{"compound": "monoclinic HfO2", "space_group": "P21/c", "system": "La on Hf's site next to Sn on Hf's site, in its lowest form at each charge", "method": "DD-r2SCAN", "remark": "the pair may not be bound; not checked against measurements", "lowest eigenvalue of the elastic dipole tensor in charge state -3, with the Fermi level at the VBM (positive for lattice expansion) [eV]": 35.8, "intermediate principal double-force moment of the defect (elastic dipole, positive = expansive), charge -3, Fermi level at the top of the valence band [eV]": 43.9, "largest elastic dipole eigenvalue at charge -3, Fermi energy at the valence-band maximum (positive if the lattice expands) [eV]": 51.2}
{"compound": "corundum (alumina)", "system": "(Cl_{O} + V_{Al}) complex, global-minimum configuration found for each charge state", "method": "HSE06", "remark": "the spin is unsure; not checked against measurements", "lowest eigenvalue of the elastic dipole tensor in charge state 0 (positive for lattice expansion) [eV]": 7.0, "middle principal value of the elastic dipole tensor Pij at q = 0 (positive = expands the crystal) [eV]": 7.7, "largest principal value of the elastic dipole tensor in charge state 0 (positive for lattice expansion) [eV]": 27.5}